Simulation summary

- aqueous H2O2–NH3 oxidation of the Si–H bond of SiH(GeH3)2–H as a molecular model of SiGe, 3 additional explicit water molecules, 1 M preassociated etchant, stepwise oxidation: ωB97M-V/SMD//B3LYP-D4 (remark: this method missed its lab check) E_elec(RC) rel. to isolated reactants -27.4 kJ/mol, electronic energy of the first transition structure (Si–O formation accompanied by H transfer) measured from the reactants at infinite separation -0.1 kJ/mol, electronic energy of the adduct intermediate relative to the separated reactants -11.9 kJ/mol, electronic energy of transition state 2 with respect to the isolated reactants, H-O formation, Si-H cleavage and O-O cleavage 59.5 kJ/mol, electronic energy ΔE of the product complex referenced to the free reactants -448.2 kJ/mol